Simulation summary

## monoclinic LiSH [Cc, no. 9]
DFT-r2SCAN results
static dielectric constant ε_0: 4.9

## cubic rubidium scandium rhenium oxide (Rb2ScReO6) [Fm-3m, no. 225]
DFT-r2SCAN results
static dielectric constant ε_0: 79.7

## ZnAl2O4 spinel [Fd-3m]
DFT-r2SCAN results
static dielectric constant ε_0: 8.6
experiment: static permittivity 8.5 (spinel, ceramic, microwave frequency)

## monoclinic K2NbO3(OH) [Cm, no. 8]
DFT-r2SCAN results
static dielectric constant ε_0: 42.1